Simulation summary

Calculations on an O atom (bonded to 3 Ga; 3.19 Å from the defect) at an O vacancy (charge +2; the missing O was bonded to 3 Ga; nearest metals Ga at 1.9 Å, Ga at 1.9 Å, Ga at 2.0 Å, Ga at 3.5 Å and Ga at 3.6 Å) in amorphous In-Ga oxide (In:Ga = 1:5) with DFT-r2SCAN (remark: not checked against measurements; a learned potential made the glass; without the cell's charged background, about 0.2 eV higher per unit of positive charge; with the core hole its sign may differ) yield an initial-state O 1s core-level shift (CLS) from the mean O binding energy in the defect-free film of 0.05 eV and an initial-state O 1s core-level binding energy shift relative to the same atom in the defect-free structure of 0.01 eV.

Calculations on 2 F added to a regular Si-Si bond near the interface of SiO$_2$ on Si-strained Si$_{0.75}$Ge$_{0.25}$(001) (located in Si$_{0.75}$Ge$_{0.25}$, interface 1 at a distance of 1.5 Å) with DFT-HSE06 (remark: one site in one model) yield a net spin magnetic moment in charge state +2 of 0.00 Bohr magnetons.

Calculations on an O atom (bonded to 3 Ga and 1 Zn; 3.32 Å from the defect) at interstitial H (charge +1; as a hydroxyl; nearest metals Ga at 2.4 Å, Zn at 2.6 Å, Ga at 2.7 Å, Zn at 2.9 Å and Ga at 3.1 Å) in amorphous Ga-Zn oxide (Ga:Zn = 1:1) with DFT-r2SCAN (remark: such values missed their lab check; a learned potential made the glass) yield a C_Q(¹⁷O) of 3.81 MHz and a quadrupole asymmetry parameter η of 0.66.

With rev-vdW-DF2 on r²SCAN+rVV10 geometries, we obtain for the reaction Ge-Se + CH3OH → Ge-OCH3 + H-Se of one molecule with one Ge-Se bond in non-crystalline GeSe (at one 2.41 Å bond picked for a low transition state and for a low product, with the attacked Ge bonded to 1 Se and 3 Ge, and the leaving Se to 2 Ge at an angle of 113° to the bond) (remark: not checked against measurements; a learned potential made the glass) a pre-reactive complex energy relative to the separated reactants (free molecule and empty glass) of -0.70 eV.